DFT results

crystal; symmetry; case; method; remark; result
Sc₇InN₈; Pmmm; neutral vacant N site (site 5 of 5), 32-atom cell, chemical potentials of the pure elements; r2SCAN; -; energy of formation 2.72 eV
Ga2Al3P3Sb2; Cm; -; HSE06; -; "calculated maximum gap around the Fermi energy 1.278 eV; calculated energy gap between occupied and unoccupied states 1.278 eV"
Ti2Pd5; P-1; neutral Pd vacancy (next to 8 Pd and 4 Ti), 28-atom cell; r2SCAN; -; density of states within about 0.4 eV of the Fermi energy 0.689 states/eV per atom
MgLaNO; Pmc2₁; neutral vacant N site, 32-atom cell, chemical potentials of the pure elements; SevenNet-0 (machine-learned potential); -; energy of formation 2.12 eV
LiReO₃; R3c; (112̄0) slab, 5.1 Å thin film; HSE12; doubtful; electron affinity (EA) 4.06 eV
WIr₂Al; -; slab cut parallel to the (110) plane, ≈10 Å thick, Al → Ag substitution at the outermost Al sites; HSE06; -; density of states within about 0.2 eV of the Fermi energy 0.411 states/eV per atom
MgCdI4; P2/m; -; SevenNet-0+D3(BJ) (machine-learned potential); -; "VRH shear modulus G 7.58 GPa; VRH-averaged elastic modulus E 19.78 GPa; Poisson's ratio ν_H in the Hill approximation 0.305"
W3MoS5Te3; Pm; Cl substituting for S (site 4 of 5), 1 in 10; r2SCAN+D3(BJ); doubtful; "net spin magnetic moment per cell 0.394 μ_B; highest spin moment of any atom 0.124 μ_B"
HfZrGe₂As₂; P4mm; P on the As site (5-fold site), on 1 of 8 sublattice sites; PET-OMat-S (machine-learned potential); -; energy of substitution -0.09 eV
Sr₄Ni₂AgAuAl₈; Cm; -; PBEsol; -; "density of states within about 0.4 eV of the Fermi energy 0.459 states/eV per atom; excess enthalpy over a mechanical mixture of Amm2 Sr₂NiAuAl₄ and Amm2 Sr₂NiAgAl₄ 0.413 meV/atom"
PtPd₃Bi₈; R3̄; (0001) slab, 11.7 Å thin film; HSE06; -; workfunction 3.92 eV
Zr₂NiCu₃Si₄; P4̄m2; Ag on the Cu site (site 1 of 3), on 1 of 12 sublattice sites; r2SCAN; -; density of states within about 0.4 eV of the Fermi energy 0.240 states/eV per atom
Ba₄NiSbO₈; Cmmm; neutral vacant O site (next to 1 Sb), cell size N_atoms = 28; r2SCAN; -; "average outward relaxation of the first-neighbor shell around the defect 0.024 Å; maximum host-atom displacement 0.085 Å"
BaScSi; P4/nmm; (100) slab, 7.2 Å thin film; PET-OMat-S (machine-learned potential); -; surface energy 0.70 J/m²
NbCoAl; Pnma; (100) slab, 12.1 Å thin film; r2SCAN; -; "average nearest-neighbor distance ⟨d_NN⟩ 2.417 Å; film thickness t from the outermost nuclear positions 11.73 Å; minimum interatomic distance 2.371 Å"
SrCuBi; P6̄m2; Sn on the Bi site, on 1 of 8 sublattice sites; r2SCAN; -; energy of substitution 0.35 eV
Sc7Ge2Te2; Imm2; (010) surface, 20.6 Å film; HSE06; -; calculated energy band gap 0.00 eV
disilicon carbide; I4̄m2; (100) slab, 9.7 Å thin film; LDA; -; density of states within about 0.2 eV of the Fermi energy 0.153 states/eV per atom
Cu₂ZnSnO₄; Pmm2; Ga on the Zn site, on 1 of 4 sublattice sites; HSE06+D3(BJ); doubtful: it includes the strain energy of another functional's geometry; energy of substitution 0.20 eV
cadmium polonide; F4̄3m; neutral Po-on-Cd antisite defect, cadmium-rich, 32 atoms/cell; r2SCAN+rVV10; -; energy of formation 3.44 eV
Fr2TaOCl5; I4mm; (100) surface, 14.2 Å film; r2SCAN; -; VBM depth below vacuum 6.99 eV
discandium carbide; P3̄m1; vanadium on the Sc site, on 1 of 18 sublattice sites; rev-vdW-DF2; -; density of states within about 0.4 eV of the Fermi energy 0.913 states/eV per atom
La₂PtGa; P2₁/m; (010) slab, 13.0 Å thin film; PET-MAD-S 1.6 (machine-learned potential); -; surface energy 0.98 J/m²
MgLa₃Al₂; P3̄m1; Zr on the La site (next to 4 Al and 4 Mg), on 1 of 18 sublattice sites; r2SCAN; -; "a 5.423 Å; length of lattice vector c 13.27 Å; average nearest-neighbor distance at the 8-coordinate dopant site 3.025 Å; volume change per atom -2.279 %"